formula & symmetry & method & result \\
\hline
trigonal FrRbTeF$_6$ & #143 & DFT (r2SCAN) & m$_e$* 3.70 mₑ \\
monoclinic LiCoCrO$_4$ & #15 & r²SCAN+U & m$_e$* 3.40 mₑ \\
hexagonal BaBr$_2$ & - & r²SCAN+rVV10 & energy separation between the two highest valence bands 0.00 eV \\
monoclinic C$_{14}$H$_8$Se$_2$ & #14 & r²SCAN+rVV10 shifted to the HSE06 gap & direct absorption edge (α = 1 μm⁻¹) 3.11 eV; calculated optical absorption onset relative to E$_g$ 0.01 eV; direct absorption edge (α = 10 μm⁻¹) 3.25 eV; linear absorption coefficient (direct transitions, 589 nm) 0.00 per μm; ideal solar cell efficiency η (thickness L = 0.5 μm, direct absorption) 3.2 % \\